DFT results

[PBEsol+DMFT] FeCoSb4(110) slab [P2/m], film 11.2 angstroms in thickness: largest screened d-shell local moment in the paramagnetic phase = 0.870 μ_B, largest unscreened (instantaneous) d-shell local moment = 1.883 μ_B, quasiparticle mass enhancement 1/Z = 1.609
[GGA-PBEsol] Ag5Cu [P4/mmm]: N(E) within ~0.2 eV of EF = 0.272 states/eV per atom, Voigt–Reuss–Hill shear modulus = 29.94 GPa, Young's modulus (Voigt–Reuss–Hill average) = 83.14 GPa, elastic stiffness coefficient c11 = 169.4 GPa, elastic stiffness coefficient c12 = 86.19 GPa, elastic stiffness coefficient c13 = 117.7 GPa
[r²SCAN] Cr3C2 [Cmcm], Mn_Cr defect (site 1 of 2), 1-in-18 replacement: a-axis lattice constant = 2.805 Å, length of lattice vector b = 9.169 Å, lattice parameter c = 6.833 Å, average of the 4 shortest interatomic distances from the doping site = 1.911 Å, change in average atomic volume = -0.296 %
[r2SCAN+D3(BJ)-ATM] In4P2AsSb [I-4], Se substituting for As, 1 in 5 (remark: doubtful): substitutional energy = -0.06 eV
[HSE06] Ge5Te6 [C2/m], neutral H_i defect, 33-atom supercell: N(E) within ~0.4 eV of EF = 0.339 states/eV per atom
[HSE06] Ni6In2C [Fm-3m], (111) surface, 17.3 Å film: calculated Eg = 0.00 eV
[HISS] Zr4InN2 [Cmcm], Ga_In defect, 1-in-4 replacement: N(E) within ~0.4 eV of EF = 0.293 states/eV per atom
[r2SCAN+SOC] CaAgCu4 [F-43m], Na_Ca defect, 1-in-4 replacement: substitutional energy = 1.06 eV
[r²SCAN] Ag2CuAl4 [Cm]: N(E) within ~0.4 eV of EF = 0.293 states/eV per atom
[HSE06] MgCrF6 [P312]: max. atomic spin moment ms = 1.746 μ_B
[r²SCAN] melilite-type Sr2CuSi2O7, Bi_Cu defect, 1-in-4 replacement: substitutional energy = 0.20 eV
[PET-OMat-S+D3(BJ) (machine-learned potential)] Mg4NiB15 [Cm], pair arrangement: intermediate: E(pair) − E(isolated defects) = -0.990 eV
[GGA-PBEsol] CaAl2SiO6 [Cc], Cd_Al defect (4-fold site), 1-in-8 replacement: total magnetization of the cell = 1 μ_B, max. atomic spin moment ms = 0.322 μ_B
[PBE0] In2AlF5 [C2/c], Tl_In defect, 1-in-8 replacement (remark: doubtful: the cells may differ in a second way, such as a distortion that only some of them made, so their differences needn't come from the stated change): calculated largest energy gap near the Fermi level = 3.596 eV, calculated ε(lowest unoccupied) − ε(highest occupied) = 3.596 eV
[GGA-PBEsol] Ta2RuCoSi2(11-20) slab [R-3m], film 5.9 angstroms in thickness: surface energy = 2.17 J/m2
[r²SCAN] Cs2WO2F4 [C2/m]: volume per atom = 19.1 Å^3/atom